Calculated properties

[DFT (r2SCAN)] Ti6GaC4 [Cmcm], neutral Ga vacancy defect (Vac_Ga), Ga-rich: defect formation energy = 2.5 eV
[DFT (r2SCAN)] BaAu [Pnma], neutral Ba vacancy defect (Vac_Ba), Ba-rich: defect formation energy = 2.0 eV
[r2SCAN+rVV10] In2GeS [I-42d], neutral S vacancy, S-rich: defect formation energy = 2.9 eV
[DFT (r2SCAN)] TiCu2 [Cmcm], neutral Ti vacancy defect (Vac_Ti), Ti-rich: defect formation energy = 1.9 eV
[DFT (r2SCAN)] SrY2Si3O10 [P21/m], neutral O vacancy, site 4f at 0.45 0.14 0.18, O-rich: defect formation energy = 6.0 eV
[DFT (r2SCAN)] Sc2SeS2 [Immm], neutral Sc vacancy defect (Vac_Sc), Sc-rich: defect formation energy = 8.4 eV
[DFT (r2SCAN)] Hf2ON2 [I4/mmm], neutral Hf vacancy defect (Vac_Hf), Hf-rich: defect formation energy = 13.5 eV
[DFT (r2SCAN)] Dy3Ni6Al2 [Im-3m], neutral Dy vacancy, Dy-rich: defect formation energy = 3.4 eV
[DFT (r2SCAN)] Pd3Te2 [Cmcm], neutral Te vacancy, site 4a at 0 0 0, Te-rich: defect formation energy = 1.6 eV
[DFT (r2SCAN)] IrIn2 [Fddd], neutral Ir vacancy, Ir-rich: defect formation energy = 0.8 eV
[DFT (r2SCAN)] YSc5N6 [C2/m], neutral Y vacancy, Y-rich: defect formation energy = 8.0 eV
[r2SCAN+U] α-Sr2VO4 [I4/mmm], neutral O vacancy, site 4c at 0 0.5 0, O-rich: defect formation energy = 4.8 eV
[DFT (r2SCAN)] rutile-type PdF2 [P42/mnm], neutral Pd vacancy, Pd-rich: defect formation energy = 2.2 eV
[DFT (r2SCAN)] AlTi4N3 [P63/mmc], neutral Al vacancy defect (Vac_Al), Al-rich: defect formation energy = 3.4 eV
[r2SCAN+U] Ba2Ti6O13 [C2/m], neutral Ba vacancy defect (Vac_Ba), Ba-rich: defect formation energy = 4.2 eV
[DFT (r2SCAN)] LaIrIn5 [P4/mmm], neutral Ir vacancy, Ir-rich: defect formation energy = 1.8 eV
[DFT (r2SCAN)] NaZnZr2F11 [C2/m], neutral Zr vacancy, Zr-rich: defect formation energy = 22.1 eV
[DFT (r2SCAN)] Ni3C [R-3c], neutral Ni vacancy defect (Vac_Ni), Ni-rich: defect formation energy = 1.5 eV
[DFT (r2SCAN)] Sc5AsS4 [Immm], neutral Sc vacancy, site 4i at 0 0 0.2, Sc-rich: defect formation energy = 0.9 eV
[DFT (r2SCAN)] Fe7Co2 [P-3m1], neutral Fe vacancy defect (Vac_Fe), site 1a at 0 0 0, Fe-rich: defect formation energy = 1.6 eV
[DFT (r2SCAN)] Sc3Cu2Al [P4/mmm], neutral Sc vacancy, site 2g at 0 0 0.32, Sc-rich: defect formation energy = 2.1 eV
[r2SCAN+rVV10] Sc2TeSe2 [Immm], neutral Se vacancy defect (Vac_Se), Se-rich: defect formation energy = 4.1 eV
[DFT (r2SCAN)] Y3RuAl3Sn2 [P-62m], neutral Y vacancy defect (Vac_Y), Y-rich: defect formation energy = 3.6 eV
[DFT (r2SCAN)] HfZr3O8 [P-1], neutral Hf vacancy defect (Vac_Hf), Hf-rich: defect formation energy = 15.3 eV
[DFT (r2SCAN)] YPdGa [Pnma], neutral Pd vacancy, Pd-rich: defect formation energy = 2.5 eV
[DFT (r2SCAN)] CaGeN2 [I-42d], neutral N vacancy, N-rich: defect formation energy = 2.9 eV
[DFT (r2SCAN)] ZnAl2GeN4 [I-42m], neutral Al vacancy, Al-rich: defect formation energy = 9.4 eV
[DFT (r2SCAN)] hexagonal YGaO3 [P63cm], neutral Ga vacancy defect (Vac_Ga), Ga-rich: defect formation energy = 8.6 eV
[DFT (r2SCAN)] Ba8ZrTi7O24 [I4mm], neutral O vacancy defect (Vac_O), site 8d at 0.25 0 0.12, O-rich: defect formation energy = 5.1 eV
[r2SCAN+rVV10] RbSn2Cl5 [I4/mcm], neutral Cl vacancy, site 16l at 0.17 0.67 0.37, Cl-rich: defect formation energy = 3.3 eV
[DFT (r2SCAN)] MnP-type PdSi, neutral Pd vacancy defect (Vac_Pd), Pd-rich: defect formation energy = 2.2 eV
[DFT (r2SCAN)] ZrCu4Ag [F-43m], neutral Ag vacancy defect (Vac_Ag), Ag-rich (remark: ends as Cu on Ag's site beside a vacancy of Cu): defect formation energy = 1.4 eV